First-principles data

Compound & Space group & Theory & Finite-temperature volume V at 300 K (r²SCAN+U, vibrations included) [Å³ per atom] \\
\hline
CaLaCrTiO$_{6}$ & Pc & r²SCAN+U, at 300 K with vibrations & 11.66 \\
spinel Ni$_{2}$GeO$_{4}$ & - & r²SCAN+U, at 300 K with vibrations & 10.09 \\